compound; theory; remark; result
Pm-3m YAg(110) on Fd-3m C(110); r²SCAN+rVV10; this method failed a lab check: work of separation; work of separation 3.34 J/m^2
CaGeN2(001) (I-42d) grown on Cu3VS4(100) (P-43m); r²SCAN+rVV10; -; "work of separation 0.94 J/m^2; dipole potential step across the interface -1.27 eV"
Y3Al5O12(110) (Ia-3d) grown on SrHfO3(001) (Pnma); r²SCAN+rVV10; -; "work of separation 2.24 J/m^2; dipole potential step across the interface -1.01 eV"
LaTe(100) (Fm-3m) grown on Cu3NbS4(110) (P-43m); r²SCAN+rVV10; this method failed a lab check: work of separation; work of separation 0.73 J/m^2
AlGaAs2(001) (P-4m2) [zincblende (100)] grown on InGaN2(100) (Pmc21) [wurtzite (11-20)]; r²SCAN+rVV10; -; work of separation 2.15 J/m^2
SiO2(001) (I-42d) grown on CdUO4(010) (Cmmm); r²SCAN+rVV10; -; work of separation 1.08 J/m^2
Cr(100) (Im-3m) grown on B4C(010) (Cm); r²SCAN+rVV10; this method failed a lab check: work of separation; work of separation 3.15 J/m^2
Ni3Sn4(100) (C2/m) grown on Ti2AlN(0001) (P63/mmc); r²SCAN+rVV10; the work of separation and contact potential missed their lab checks; "work of separation 3.48 J/m^2; Φ(Ni3Sn4) − Φ(Ti2AlN) -0.38 eV"
BiFeO3(11-20) (R3c) grown on Ge(110) (Fd-3m); r²SCAN+rVV10; -; "work of separation 1.51 J/m^2; dipole potential step across the interface -1.01 eV"
MnPt(001) (P4/mmm) grown on AlGaAs2(001) (P-4m2) [zincblende (100)]; r²SCAN+rVV10; this method failed a lab check: work of separation; work of separation 2.12 J/m^2
F-43m ZnSe(110) on P6322 SrTa4O11(11-20); r²SCAN+rVV10; -; "work of separation 0.50 J/m^2; dipole potential step across the interface 0.57 eV"
F-43m InAs(100) on I-42d CuInTe2(001), fit 2; r²SCAN+rVV10; -; work of separation 1.49 J/m^2